Calculations on SrHfO3 with the perovskite structure (P21/c film in (111) orientation, strained -2% along both in-plane directions) with r2SCAN+rVV10 (remark: not checked against measurements) yield an effective CN of Hf atoms of 6, a largest hafnium shift from the ideal position of 0.00 angstrom and a largest oxygen shift from the ideal position of 0.44 angstrom.

Calculations on perovskite (SrTiO3)_4 containing 1 substitutional Hf at Ti positions ((110) layer biaxially strained by +2%, P1 space group) with r2SCAN+rVV10 (remark: not checked against measurements; for one orientation of the dopants) yield an effective CN of Hf atoms of 6, a largest hafnium shift from the ideal position of 0.04 angstrom, an average Ti–ligand bond length of 1.950 angstrom, a smallest nearest-neighbor distance around Ti of 1.848 angstrom, an effective CN of Ti atoms of 5.5 and a largest titanium shift from the ideal position of 0.17 angstrom.

With r2SCAN+rVV10, we obtain for CaHfO3 with the perovskite structure (P21/m film in (001) orientation, strained +3% along both in-plane directions) (remark: not checked against measurements) an effective CN of Hf atoms of 5.9, a largest hafnium shift from the ideal position of 0.00 angstrom and a largest oxygen shift from the ideal position of 0.63 angstrom.

With r2SCAN+rVV10, we obtain for P42/nmc-phase HfO2 (tetragonal) (coherent with the (111) plane of the polar phase at -1% biaxial strain, in its own most stable orientation) an average effective coordination number of Hf of 6.6, a mean bond distance of Hf to its bonded neighbours of 2.136 angstrom, an average effective coordination number of O of 3.3 and a mean bond distance of O to its bonded neighbours of 2.136 angstrom.

Calculations on perovskite (BaTiO3)_8 containing 7 substitutional Hf at Ti positions (one quasi-random cell, stress-free, space group Pm-3m) with r2SCAN+rVV10 (remark: not checked against measurements) yield an effective CN of Hf atoms of 6, a largest hafnium shift from the ideal position of 0.00 angstrom, an average Ti–ligand bond length of 2.011 angstrom, a smallest nearest-neighbor distance around Ti of 2.011 angstrom, an effective CN of Ti atoms of 6 and a largest titanium shift from the ideal position of 0.00 angstrom.

Calculations on rutile TiO2 with 1 Hf for Ti in 8 formula units ((001) film at 0% biaxial strain, space group C2/m) with r2SCAN+rVV10 (remark: not checked against measurements) yield an effective CN of Hf atoms of 6, a largest hafnium shift from the ideal position of 0.00 angstrom and a largest oxygen shift from the ideal position of 0.11 angstrom.

With r2SCAN+rVV10, we obtain for RP-structured Ca3Hf2O7 ((001) film at +2% biaxial strain, space group Cmc21) (remark: not checked against measurements) an effective CN of Hf atoms of 6, a largest hafnium shift from the ideal position of 0.14 angstrom and a largest oxygen shift from the ideal position of 0.66 angstrom.

With r2SCAN+rVV10, we obtain for monoclinic (P21/c) HfO2 with N on 9.38% of the anion sites and compensating vacancies on 4.69% of the O sites (stress-free, Hf32O55N6 cell) an average effective coordination number of Hf of 6.5, a mean bond distance of Hf to its bonded neighbours of 2.126 angstrom, an average effective coordination number of O of 3.4, a mean bond distance of O to its bonded neighbours of 2.127 angstrom, an average effective coordination number of N of 3.8 and a mean bond distance of N to its bonded neighbours of 2.132 angstrom.

With r2SCAN+rVV10, we obtain for O-deficient orthorhombic Pca2_1 HfO2 with uncompensated vacancies on 3.12% of the O sites (epitaxial (111) film, in-plane biaxial strain of -2%, Hf32O62 supercell) an average effective coordination number of Hf of 6.6, a mean bond distance of Hf to its bonded neighbours of 2.114 angstrom, an average effective coordination number of O of 3.4 and a mean bond distance of O to its bonded neighbours of 2.113 angstrom.

With r2SCAN+rVV10, we obtain for P42/nmc-phase Hf0.5Zr0.5O2 (tetragonal) (film constrained in plane to the (011) net of the polar phase, biaxially strained by -2%, own lowest-energy orientation, alloy modeled by one Hf16Zr16O64 SQS) an average effective coordination number of Hf of 6.8, a mean bond distance of Hf to its bonded neighbours of 2.139 angstrom, an average effective coordination number of Zr of 6.9, a mean bond distance of Zr to its bonded neighbours of 2.153 angstrom, an average effective coordination number of O of 3.4 and a mean bond distance of O to its bonded neighbours of 2.145 angstrom.

With r2SCAN+rVV10, we obtain for a coherent rutile TiO2/HfO2 multilayer with periodic (100) stacking (layer thicknesses of 5 and 1 cation planes, stress-free P2 structure) (remark: not checked against measurements; the rutile cell can't hold a distortion that may lower it) an effective CN of Hf atoms of 6, a largest hafnium shift from the ideal position of 0.00 angstrom and a largest oxygen shift from the ideal position of 0.12 angstrom.

With r2SCAN+rVV10, we obtain for antipolar orthorhombic (Pbca) HfO2 with N on 3.12% of the anion sites and compensating vacancies on 1.56% of the O sites (stress-free, Hf32O61N2 cell) an average effective coordination number of Hf of 6.8, a mean bond distance of Hf to its bonded neighbours of 2.133 angstrom, an average effective coordination number of O of 3.4, a mean bond distance of O to its bonded neighbours of 2.132 angstrom, an average effective coordination number of N of 3.8 and a mean bond distance of N to its bonded neighbours of 2.115 angstrom.